Relaxed structures from a DFT study of perovskite SrHfO3 with 1 In for Hf and 1 Ta for Hf in 8 formula units; lowest arrangement found, stress-free

They can include metastable forms, forms that only their symmetry keeps from distorting, and reference structures, such as a clean host or a free molecule. Many lattices were held, and may come from another functional. Learned potentials proposed many of the starting structures, and made any amorphous part.

A crystal, started in the perovskite structure (Hf6InSr8TaO24), relaxed in PBEsol with the lattice free:
{"group": "P-1", "cell": {"a": 8.117, "b": 8.133, "c": 8.157, "alpha": 89.57, "beta": 89.92, "gamma": 89.98}, "sites": [["Hf", "1a", 0, 0, 0], ["Hf", "1b", 0, 0, 0.5], ["Hf", "1c", 0, 0.5, 0], ["Hf", "1d", 0.5, 0, 0], ["Hf", "1f", 0.5, 0, 0.5], ["Hf", "1g", 0, 0.5, 0.5], ["In", "1h", 0.5, 0.5, 0.5], ["O", "2i", 0.0348, 0.251, 0.9642], ["O", "2i", 0.0387, 0.4654, 0.2482], ["O", "2i", 0.0393, 0.9644, 0.7504], ["O", "2i", 0.0404, 0.7507, 0.4653], ["O", "2i", 0.245, 0.4688, 0.5467], ["O", "2i", 0.2494, 0.0478, 0.4727], ["O", "2i", 0.2508, 0.9768, 0.047], ["O", "2i", 0.2564, 0.5382, 0.9712], ["O", "2i", 0.4563, 0.7553, 0.4647], ["O", "2i", 0.4607, 0.9663, 0.752], ["O", "2i", 0.462, 0.4657, 0.2347], ["O", "2i", 0.4681, 0.2564, 0.9661], ["Sr", "2i", 0.2492, 0.2395, 0.2362], ["Sr", "2i", 0.2509, 0.2329, 0.7357], ["Sr", "2i", 0.2512, 0.7321, 0.2414], ["Sr", "2i", 0.253, 0.7354, 0.7248], ["Ta", "1e", 0.5, 0.5, 0]]}

A crystal, started in the perovskite structure (Hf6InSr8TaO24), relaxed in r2SCAN+rVV10 with the lattice free:
{"group": "P-1", "cell": {"a": 8.127, "b": 8.139, "c": 8.16, "alpha": 89.75, "beta": 89.93, "gamma": 89.98}, "sites": [["Hf", "1a", 0, 0, 0], ["Hf", "1b", 0, 0, 0.5], ["Hf", "1c", 0, 0.5, 0], ["Hf", "1d", 0.5, 0, 0], ["Hf", "1f", 0.5, 0, 0.5], ["Hf", "1g", 0, 0.5, 0.5], ["In", "1h", 0.5, 0.5, 0.5], ["O", "2i", 0.0327, 0.251, 0.9651], ["O", "2i", 0.0361, 0.4662, 0.2482], ["O", "2i", 0.0378, 0.9655, 0.7503], ["O", "2i", 0.0385, 0.7507, 0.4665], ["O", "2i", 0.2453, 0.4691, 0.5428], ["O", "2i", 0.2494, 0.0447, 0.4728], ["O", "2i", 0.2509, 0.9775, 0.0446], ["O", "2i", 0.2565, 0.5356, 0.972], ["O", "2i", 0.4589, 0.755, 0.4663], ["O", "2i", 0.4623, 0.9677, 0.752], ["O", "2i", 0.4643, 0.4676, 0.2349], ["O", "2i", 0.4699, 0.2564, 0.9675], ["Sr", "2i", 0.2495, 0.241, 0.2389], ["Sr", "2i", 0.2511, 0.2351, 0.7366], ["Sr", "2i", 0.2512, 0.7344, 0.2427], ["Sr", "2i", 0.2528, 0.7364, 0.7269], ["Ta", "1e", 0.5, 0.5, 0]]}

A crystal, started in the perovskite structure (Hf6InSr8TaO24), relaxed in LDA with the lattice free:
{"group": "P-1", "cell": {"a": 8.045, "b": 8.064, "c": 8.086, "alpha": 89.52, "beta": 89.92, "gamma": 89.98}, "sites": [["Hf", "1a", 0, 0, 0], ["Hf", "1b", 0, 0, 0.5], ["Hf", "1c", 0, 0.5, 0], ["Hf", "1d", 0.5, 0, 0], ["Hf", "1f", 0.5, 0, 0.5], ["Hf", "1g", 0, 0.5, 0.5], ["In", "1h", 0.5, 0.5, 0.5], ["O", "2i", 0.0369, 0.251, 0.9627], ["O", "2i", 0.0397, 0.4638, 0.2483], ["O", "2i", 0.0409, 0.9627, 0.7504], ["O", "2i", 0.0413, 0.7507, 0.4636], ["O", "2i", 0.2453, 0.4686, 0.548], ["O", "2i", 0.2495, 0.0493, 0.4719], ["O", "2i", 0.2508, 0.9756, 0.0492], ["O", "2i", 0.2563, 0.5405, 0.9711], ["O", "2i", 0.4556, 0.755, 0.4633], ["O", "2i", 0.4591, 0.9649, 0.752], ["O", "2i", 0.4612, 0.4646, 0.2354], ["O", "2i", 0.4661, 0.2562, 0.9651], ["Sr", "2i", 0.2493, 0.2386, 0.2347], ["Sr", "2i", 0.2511, 0.2315, 0.7348], ["Sr", "2i", 0.2511, 0.7304, 0.2407], ["Sr", "2i", 0.253, 0.7345, 0.7236], ["Ta", "1e", 0.5, 0.5, 0]]}
